Computed values

| formula | symmetry | theory | remark | result |
|---|---|---|---|---|
| NaHfZrN3 | C2/m | r2SCAN | doubtful | orientationally averaged effective hole mass (harmonic average) 0.492 m_e |
| Ga2AlP2As | P3m1 | r²SCAN+D3(BJ) | - | orientationally averaged effective hole mass (harmonic average) 0.249 m_e |
| CsRbYInO4 | P2/m | LDA | - | orientationally averaged effective hole mass (harmonic average) 1.119 m_e |
| ordered NaIn0.5Al0.5Se2 | I-4 | PBEsol | - | orientationally averaged effective hole mass (harmonic average) 0.549 m_e; shear modulus (VRH average) 7.95 GPa; E_VRH 21.65 GPa; second-order elastic constant C11 56.64 GPa; second-order elastic constant C12 24.44 GPa |
| Ca4PAsI2 | P2/m | PBEsol | - | orientationally averaged effective hole mass (harmonic average) 0.603 m_e; shear modulus (VRH average) 22.15 GPa; E_VRH 54.97 GPa; Poisson's ratio (Voigt–Reuss–Hill average) 0.241; v_L (polycrystal) 4.186 km s⁻¹; transverse acoustic velocity v_T in polycrystalline form 2.447 km s⁻¹ |
| Cs2RbTlF4 | P2/m | HSE12s | doubtful | orientationally averaged effective hole mass (harmonic average) 1.771 m_e |
| Tl2CdPbBr6 | R3 | GLLB-SC | - | orientationally averaged effective hole mass (harmonic average) 1.055 m_e |
| BiIn2ScTe6 | Cm | r²SCAN+D3(BJ) | doubtful | orientationally averaged effective hole mass (harmonic average) 0.422 m_e |